First-principles data

We ran hybrid DFT (HSE06) on a cobalt-for-hafnium substitution (CoHf) in monoclinic HfO₂ (charge +1, spin 1, about C1 symmetry, nucleus: Co with 6 O at 1.83 to 2.06 Å, part of the defect and with the most spin) (remark: transition-metal guests' couplings missed their lab check; a lower, rearranged state exists; the ground state is unsure; the orbital term is left out, and may be large) and found that its ⁵⁹Co principal hyperfine coupling constant (smallest in magnitude) is 52.3 MHz, its intermediate-magnitude principal value of the ⁵⁹Co hyperfine tensor is -72.9 MHz, its principal value of A(⁵⁹Co) with the largest absolute value is -179 MHz and its core-polarization contribution to the isotropic hyperfine coupling of ⁵⁹Co is -164 MHz. We ran DFT (r2SCAN) on Hᵢ migration in Mo (Im3̄m) (rate-limiting transition state for 3D diffusion, H adjacent to 5 Mo) (remark: rough, from a coarse k-mesh) and found that its trace of the relaxation volume tensor is 2.9 Å³. When the reaction Ru(PhEt)(Et-chd) → Ru(PhEt)* + Et-chd (Ru(PhEt)(Et-chd) = (1-ethyl-1,4-cyclohexadiene)(ethylbenzene)ruthenium) at a full inhibitor layer of acetic acid (bound by AcOH + OH* → C2H3O2* + H2O; 3.4 per nm²) on amorphous SiO₂ with 4.1×10¹⁴ OH/cm² (1.45 nm² of surface per supercell) is calculated with r2SCAN+rVV10 (remark: not checked against measurements; from a constrained structure, not a true saddle; one patch of a glass that a learned potential made; the constraint may raise the top; the slab has a lower form; the true top may be higher), the TS energy relative to separated reactants is 2.41 eV, the ETS − EIS, with the adsorbed state as initial state (IS) is 3.23 eV and the ΔETS, inhibited minus uninhibited surface, each at its best site is 2.10 eV. We ran DFT (r2SCAN) on an O atom (bonded to 3 In and 1 Zn; 3.73 Å from the defect) at an O vacancy (charge +2; the missing O was bonded to 1 In and 3 Zn; nearest metals Zn at 2.2 Å, Zn at 2.6 Å, In at 2.7 Å, Zn at 2.7 Å and Zn at 3.3 Å) in non-crystalline In–Ga–Zn oxide with [In]:[Ga]:[Zn] = 3:1:1 (remark: not checked against measurements; a learned potential made the glass; without the cell's charged background, about 0.2 eV higher per unit of positive charge; with the core hole its sign may differ) and found that its initial-state O 1s core-level shift (CLS) from the mean O binding energy in the defect-free film is -0.05 eV and its initial-state oxygen 1s core-electron binding energy minus that of the same atom without the defect is -0.02 eV. When a 0°-aligned WSe₂/WSe₂ bilayer (bottom layer AbA, top layer BcB) (P = 2 GPa along the layer normal, ABC notation starting at the bottom, uppercase for anion sites) is calculated with r2SCAN+rVV10 (remark: not checked against measurements), the valence band maximum at the Γ point with respect to the top-surface vacuum level is -5.124 eV, the share of the VBM partial charge density in layer 1 from the bottom is 46 %, the share of the VBM partial charge density in layer 2 from the bottom is 54 %, the E_CBM at K w.r.t. the vacuum above the top surface is -3.752 eV, the layer 1 character of the conduction-band minimum (bottom layer = 1) is 100 % and the layer 2 character of the conduction-band minimum (bottom layer = 1) is 0.00 %. We ran optB88-vdW//rev-vdW-DF2 on TiBr4 adsorbed on Si-terminated C54-TiSi2(111) (remark: the same calculation in rev-vdW-DF2 missed its lab check on binding energies; some starts fell apart, so it may be short-lived) and found that its free energy of adsorption with harmonic vibrational contributions at 200 °C and 10 Pa is 0.33 eV, its free energy of adsorption with harmonic vibrational contributions at 300 °C and 10 Pa is 0.59 eV and its free energy of adsorption with harmonic vibrational contributions at 400 °C and 10 Pa is 0.85 eV. We ran rev-vdW-DF2 on r2SCAN+rVV10 geometries on the reaction Al-O + H2O → Al-OH + H-O of one molecule with one Al-O bond in Al₂SiO₅ (amorphous) (for the bond with the lowest-energy transition state found) (remark: barely checked against measurements; a learned potential made the glass; probably about 0.2 eV too low, to judge by coupled cluster on molecules; the search is unsure in glasses with a metal; a higher saddle may lie on the way) and found that its energy barrier relative to the most stable pre-reaction complex at the bond is 0.64 eV. When an O atom (bonded to 2 In, 1 Ga and 1 Zn; 3.08 Å from the defect) at an O vacancy (charge 0; the missing O was bonded to 1 In, 1 Ga and 2 Zn; nearest metals In at 1.7 Å, Zn at 1.9 Å, Zn at 2.1 Å, Ga at 2.6 Å and In at 3.3 Å) in amorphous InGaZnO4 is calculated with HSE06 on r2SCAN geometries (remark: such values missed their lab check; a learned potential made the glass; the sign means little, as η is near 1), the nuclear quadrupole coupling constant C_Q of ¹⁷O is -2.13 MHz.